Computed values

amorphous SiO2 with a free OH density of 1.4 nm⁻², etch step (*O)3SiF + HF(g) + HF(g) → (*O)2SiF2 + *OH + HF(g) (HF breaking the Si-O back bond, with a second HF as the proton's relay), Si site, starting coordination 1 F (1.58 Å) + 3 O (1.62, 1.64, 1.66 Å), rupture of the 1.66 Å bond, lateral cell area 1.45 nm²
functional: rev-vdW-DF2//r2SCAN+rVV10
remark: not checked against measurements; a lower adsorbed state, with the proton already passed, may exist; one patch of a glass that a learned potential made; one site of one small amorphous model; the surface is metastable, as it has a lower form
combined adsorption energy E_ads of both molecules in the pre-reaction complex (negative if favourable): -1.17 eV